DFT results

trigonal TeAsI (space group P3m1)
functional: r2SCAN+D3(BJ)
elastic stiffness constant C13: 10.68 GPa
elastic stiffness constant C33: 28.78 GPa
elastic stiffness constant C44: 10.30 GPa
ν (Hill average): 0.241

tetragonal Ni₂Co₂GeSi (space group P4mm)
functional: PBEsol
elastic stiffness constant C13: 160.3 GPa
elastic stiffness constant C33: 346.2 GPa
elastic stiffness constant C44: 39.70 GPa
maximum site-projected spin moment: 0.389 μB
ν (Hill average): 0.387

V2CrMn (space group P4/mmm)
functional: HISS
elastic stiffness constant C13: 145.2 GPa
elastic stiffness constant C33: 529.9 GPa
elastic stiffness constant C44: 15.70 GPa
ν (Hill average): 0.396
longitudinal sound speed in the polycrystalline material: 6.831 km/s
transverse sound velocity vt of the polycrystalline aggregate: 2.832 km/s

CaCrBr6 (space group R-3)
functional: PBEsol
elastic stiffness constant C13: 19.38 GPa
elastic stiffness constant C33: 43.47 GPa
elastic stiffness constant C44: 15.10 GPa
ν (Hill average): 0.307
longitudinal sound speed in the polycrystalline material: 3.087 km/s
transverse sound velocity vt of the polycrystalline aggregate: 1.629 km/s

trigonal strontium lead magnesium hydride SrPbMgH₆ (space group P3m1)
functional: N12
elastic stiffness constant C13: 19.01 GPa
elastic stiffness constant C33: 78.00 GPa
elastic stiffness constant C44: 36.77 GPa
ν (Hill average): 0.146
longitudinal sound speed in the polycrystalline material: 3.928 km/s
transverse sound velocity vt of the polycrystalline aggregate: 2.529 km/s

ZrTiPt2Si2 (space group P-4m2)
functional: r2SCAN
elastic stiffness constant C13: 135.6 GPa
elastic stiffness constant C33: 246.5 GPa
elastic stiffness constant C44: 86.24 GPa
ν (Hill average): 0.314
longitudinal sound speed in the polycrystalline material: 5.466 km/s
transverse sound velocity vt of the polycrystalline aggregate: 2.845 km/s

trigonal Zn₃BeS₃Se (space group P3m1)
functional: PBEsol
elastic stiffness constant C13: 44.47 GPa
elastic stiffness constant C33: 158.9 GPa
elastic stiffness constant C44: 30.85 GPa
ν (Hill average): 0.297
longitudinal sound speed in the polycrystalline material: 5.502 km/s
transverse sound velocity vt of the polycrystalline aggregate: 2.958 km/s

TiTa2Fe3 (space group P4/mmm)
functional: LDA
elastic stiffness constant C13: 196.6 GPa
elastic stiffness constant C33: 359.7 GPa
elastic stiffness constant C44: 68.45 GPa
maximum site-projected spin moment: 0.877 μB
magnetocrystalline anisotropy energy (MAE, easy axis positive): -0.008 meV per atom
Ku: -0.102 MJ/m³

trigonal intermetallic SrCa₃Ni₄ (space group P3m1)
functional: r2SCAN
elastic stiffness constant C13: 11.48 GPa
elastic stiffness constant C33: 42.72 GPa
elastic stiffness constant C44: 6.07 GPa
maximum site-projected spin moment: 0.208 μB
ν (Hill average): 0.302
longitudinal sound speed in the polycrystalline material: 3.763 km/s

tetragonal magnesium sodium tin telluride MgNa₂SnTe₄ (space group I-4)
functional: HSE06
remark: doubtful: it relaxed to a cell whose proportions differ from the given one's by over 8%
elastic stiffness constant C13: 18.77 GPa
elastic stiffness constant C33: 18.27 GPa
elastic stiffness constant C44: 10.26 GPa
ν (Hill average): 0.363
longitudinal sound speed in the polycrystalline material: 2.715 km/s
transverse sound velocity vt of the polycrystalline aggregate: 1.258 km/s

rhombohedral magnesium hafnium carbide MgHf₂C (space group R3m)
functional: r2SCAN
elastic stiffness constant C13: 33.34 GPa
elastic stiffness constant C33: 187.0 GPa
elastic stiffness constant C44: 13.01 GPa
ν (Hill average): 0.345

tetragonal intermetallic MoRu₂Ni (space group P4/mmm)
functional: PBEsol
elastic stiffness constant C13: 244.8 GPa
elastic stiffness constant C33: 431.7 GPa
elastic stiffness constant C44: 195.6 GPa
ν (Hill average): 0.279
longitudinal sound speed in the polycrystalline material: 6.732 km/s
transverse sound velocity vt of the polycrystalline aggregate: 3.725 km/s

rhombohedral lithium ytterbium telluride LiYbTe₂ (space group R-3m)
functional: BEEF-vdW
elastic stiffness constant C13: 17.68 GPa
elastic stiffness constant C33: 55.85 GPa
elastic stiffness constant C44: 16.02 GPa
ν (Hill average): 0.247
longitudinal sound speed in the polycrystalline material: 3.127 km/s
transverse sound velocity vt of the polycrystalline aggregate: 1.812 km/s

D022 TaPd3 (space group I4/mmm)
functional: r2SCAN
elastic stiffness constant C13: 178.0 GPa
elastic stiffness constant C33: 333.8 GPa
elastic stiffness constant C44: 120.2 GPa
ν (Hill average): 0.323
longitudinal sound speed in the polycrystalline material: 5.089 km/s
transverse sound velocity vt of the polycrystalline aggregate: 2.603 km/s

1T-NbSe2 (space group P-3m1)
functional: r2SCAN+D3(BJ)
elastic stiffness constant C13: 14.33 GPa
elastic stiffness constant C33: 49.97 GPa
elastic stiffness constant C44: 16.82 GPa
ν (Hill average): 0.218

tetragonal francium lithium mercury selenide FrLiHgSe₂ (space group I-4m2)
functional: PBEsol
elastic stiffness constant C13: 16.11 GPa
elastic stiffness constant C33: 35.23 GPa
elastic stiffness constant C44: 14.54 GPa
median optical transition energy: 4.529 eV
ν (Hill average): 0.252
longitudinal sound speed in the polycrystalline material: 2.555 km/s

tetragonal intermetallic MgCrRh₂ (space group P4/mmm)
functional: HSE06
elastic stiffness constant C13: 101.7 GPa
elastic stiffness constant C33: 221.8 GPa
elastic stiffness constant C44: 102.3 GPa
maximum site-projected spin moment: 3.233 μB
ν (Hill average): 0.277
longitudinal sound speed in the polycrystalline material: 5.420 km/s

rhombohedral ZnMg₃STe₃ (space group R3m)
functional: PBEsol
elastic stiffness constant C13: 28.48 GPa
elastic stiffness constant C33: 68.84 GPa
elastic stiffness constant C44: 13.34 GPa
ν (Hill average): 0.346
longitudinal sound speed in the polycrystalline material: 4.001 km/s
transverse sound velocity vt of the polycrystalline aggregate: 1.940 km/s

tetragonal intermetallic MgPt₂Ni (space group P4/mmm), ferromagnetic configuration
functional: r2SCAN
elastic stiffness constant C13: 151.4 GPa
elastic stiffness constant C33: 223.3 GPa
elastic stiffness constant C44: 107.1 GPa
maximum site-projected spin moment: 0.882 μB
ν (Hill average): 0.306
longitudinal sound speed in the polycrystalline material: 4.565 km/s

tetragonal intermetallic HfHgGa₂ (space group P4/mmm)
functional: r2SCAN
elastic stiffness constant C13: 74.72 GPa
elastic stiffness constant C33: 177.1 GPa
elastic stiffness constant C44: 36.62 GPa
ν (Hill average): 0.335
longitudinal sound speed in the polycrystalline material: 3.715 km/s
transverse sound velocity vt of the polycrystalline aggregate: 1.849 km/s

rhombohedral gallium indium aluminum nitride GaIn₃AlN₅ (space group R3m)
functional: r2SCAN
elastic stiffness constant C13: 90.29 GPa
elastic stiffness constant C33: 330.8 GPa
elastic stiffness constant C44: 54.89 GPa
ν (Hill average): 0.311
empirical Vickers hardness estimate: 10.31 GPa
longitudinal sound speed in the polycrystalline material: 6.336 km/s

rhombohedral strontium lanthanum hafnium oxide SrLa₂HfO₆ (space group R-3)
functional: PBEsol
elastic stiffness constant C13: 39.96 GPa
elastic stiffness constant C33: 143.1 GPa
elastic stiffness constant C44: 43.59 GPa
ν (Hill average): 0.275
longitudinal sound speed in the polycrystalline material: 4.988 km/s
transverse sound velocity vt of the polycrystalline aggregate: 2.779 km/s

trigonal SnCaSeO₆ (space group P312)
functional: r2SCAN
elastic stiffness constant C13: 56.08 GPa
elastic stiffness constant C33: 124.8 GPa
elastic stiffness constant C44: 47.40 GPa
ν (Hill average): 0.283
longitudinal sound speed in the polycrystalline material: 6.280 km/s
transverse sound velocity vt of the polycrystalline aggregate: 3.456 km/s

HfRh (space group P4/mmm), on the lattice of TiRh
functional: r2SCAN
elastic stiffness constant C13: 323.7 GPa
elastic stiffness constant C33: 419.3 GPa
elastic stiffness constant C44: 90.19 GPa
ν (Hill average): 0.405
longitudinal sound speed in the polycrystalline material: 5.222 km/s
transverse sound velocity vt of the polycrystalline aggregate: 2.085 km/s

tetragonal Al₂In₂PSb₃ (space group P-4m2)
functional: N12
elastic stiffness constant C13: 40.26 GPa
elastic stiffness constant C33: 81.76 GPa
elastic stiffness constant C44: 37.22 GPa
ν (Hill average): 0.269
empirical Vickers hardness estimate: 4.436 GPa
longitudinal sound speed in the polycrystalline material: 4.377 km/s

rhombohedral sodium silver yttrium chloride NaAg₂YCl₆ (space group R3)
functional: PBEsol
elastic stiffness constant C13: 29.37 GPa
elastic stiffness constant C33: 42.77 GPa
elastic stiffness constant C44: 7.89 GPa
ν (Hill average): 0.403
longitudinal sound speed in the polycrystalline material: 3.437 km/s
transverse sound velocity vt of the polycrystalline aggregate: 1.389 km/s

rhombohedral Sr₂TeCl₂ (space group R-3m)
functional: r2SCAN+D3(BJ)
elastic stiffness constant C13: 10.12 GPa
elastic stiffness constant C33: 18.22 GPa
elastic stiffness constant C44: 6.47 GPa
ν (Hill average): 0.280

tetragonal chromium platinum gold phosphide CrPt₄AuP (space group P4/mmm)
functional: PBEsol
elastic stiffness constant C13: 171.5 GPa
elastic stiffness constant C33: 319.6 GPa
elastic stiffness constant C44: 49.67 GPa
maximum site-projected spin moment: 3.341 μB
ν (Hill average): 0.376
longitudinal sound speed in the polycrystalline material: 4.289 km/s

hexagonal intermetallic MnNi₅ (space group P-62m)
functional: r2SCAN
elastic stiffness constant C13: 112.0 GPa
elastic stiffness constant C33: 374.4 GPa
elastic stiffness constant C44: 68.25 GPa
maximum site-projected spin moment: 3.601 μB
ν (Hill average): 0.319
longitudinal sound speed in the polycrystalline material: 5.824 km/s

rhombohedral cesium iridium sulfide CsIrS₂ (space group R3m)
functional: optB88-vdW
elastic stiffness constant C13: 40.78 GPa
elastic stiffness constant C33: 116.8 GPa
elastic stiffness constant C44: 32.86 GPa
ν (Hill average): 0.270
longitudinal sound speed in the polycrystalline material: 4.293 km/s
transverse sound velocity vt of the polycrystalline aggregate: 2.409 km/s

TiNi2Zn (space group P4/mmm)
functional: r2SCAN
elastic stiffness constant C13: 141.5 GPa
elastic stiffness constant C33: 213.7 GPa
elastic stiffness constant C44: 77.37 GPa
ν (Hill average): 0.349
longitudinal sound speed in the polycrystalline material: 5.628 km/s
transverse sound velocity vt of the polycrystalline aggregate: 2.707 km/s

Mn2Co4SiGe (space group P4/mmm)
functional: HSE06
elastic stiffness constant C13: 124.3 GPa
elastic stiffness constant C33: 272.8 GPa
elastic stiffness constant C44: 129.6 GPa
maximum site-projected spin moment: 3.609 μB
ν (Hill average): 0.253
longitudinal sound speed in the polycrystalline material: 6.163 km/s